We ran PBEsol on the (100) surface of MoGeSi (I4mm) (11.5 Å film) (remark: doubtful: it includes the strain energy of another functional's geometry) and found that its surface energy is 2.54 J/m2. When the fcc Ag (111) surface (12.0 Å film) is calculated with PBE+D3(BJ), the surface energy is 1.36 J/m2. In the lab, Ag (Fm-3m) shows a mean surface energy of 1.12 J/m² (polycrystal). We ran r2SCAN on the Ca2CuO2Cl2 (100) surface (I4/mmm) (7.7 Å film) (remark: doubtful: it includes the strain energy of another functional's geometry) and found that its surface energy is 0.82 J/m2. When the Pd3B (001) surface (Pnma) (9.7 Å film) is calculated with PBEsol, the surface energy is 1.67 J/m2. When the PtAg (11-20) surface (P-6m2) (5.6 Å film) is calculated with PBE, the surface energy is 1.39 J/m2. We ran PBE on the Ni3N (11-20) surface (P6_322) (9.2 Å film) and found that its surface energy is 1.75 J/m2. We ran PBE on the VSe (10-10) surface (P6_3/mmc) (15.8 Å film) (remark: doubtful: it includes the strain energy of another functional's geometry) and found that its surface energy is 0.74 J/m2. We ran PBE on the C54 TiSi2 (001) surface (Fddd) (8.5 Å film) (remark: doubtful: it includes the strain energy of another functional's geometry) and found that its surface energy is 1.90 J/m2. We ran AM05 on the ε-TaN (10-10) surface (P-62m) (12.0 Å film) (remark: doubtful: it includes the strain energy of another functional's geometry) and found that its surface energy is 3.12 J/m2. When the CdO (100) surface (P4_2/mnm) (9.2 Å film) is calculated with SevenNet-l3i5 (machine-learned potential), the surface energy is 0.47 J/m2. When CdO (Fm-3m) is measured, the mean surface energy is 0.5 J/m² (rough surface enthalpy from heat of dissolution of powder, heat of solution calorimetry). We ran PBEsol on the MgO (110) surface (Fm-3m) (11.9 Å film) and found that its surface energy is 2.32 J/m2. Measurements on MgO (Fm-3m) find a surface energy of 1.2 J/m² (single crystal, solid-vapour). We ran PBEsol on the (100) surface of La2GaAlO6 (I4/m) (10.8 Å film) and found that its surface energy is 1.22 J/m2. When the GaAlN2 (11-20) surface (P3m1) (7.9 Å film) is calculated with LDA (remark: doubtful: it includes the strain energy of another functional's geometry), the surface energy is 2.27 J/m2. We ran r2SCAN on the hexagonal close-packed Zr (10-11) surface (19.7 Å film) (remark: doubtful: it includes the strain energy of another functional's geometry) and found that its surface energy is 1.71 J/m2. As measured, Zr (α (hcp), P63/mmc) has a mean surface energy of 1.9 J/m². We ran MACE-MPA-0 (machine-learned potential) on the (11-20) surface of CoPd (R-3m) (6.7 Å film) and found that its surface energy is 1.66 J/m2. We ran SevenNet-0 (machine-learned potential) on the (010) surface of Co2AgCu (Cm) (3.9 Å film) and found that its surface energy is 1.73 J/m2. We ran PET-OMat-S (machine-learned potential) on the (11-20) surface of ZrCrCN (P3m1) (9.1 Å film) and found that its surface energy is 0.99 J/m2. When the LiAg (10-10) surface (R-3m) (6.8 Å film) is calculated with PET-OMAD-S (machine-learned potential), the surface energy is 0.74 J/m2. When the antifluorite Li2S (111) surface (Fm-3m) (13.2 Å film) is calculated with TPSS (remark: doubtful: it includes the strain energy of another functional's geometry), the surface energy is 0.34 J/m2. We ran PET-MAD-S 1.6 (machine-learned potential) on the Ti2HfCN2 (010) surface (Immm) (4.4 Å film) and found that its surface energy is 1.73 J/m2. When the La3LuO6 (11-20) surface (P3m1) (5.8 Å film) is calculated with PET-OMat-S (machine-learned potential), the surface energy is 0.99 J/m2. When the LiAgF2 (100) surface (Pmn2_1) (7.8 Å film) is calculated with PBE, the surface energy is 0.28 J/m2. We ran PBEsol on the ZrMoN2 (11-20) surface (P-6m2) (7.4 Å film) and found that its surface energy is 1.86 J/m2. We ran PBEsol on the HfVO4 (001) surface (P2_1/c) (10.2 Å film) and found that its surface energy is 1.09 J/m2.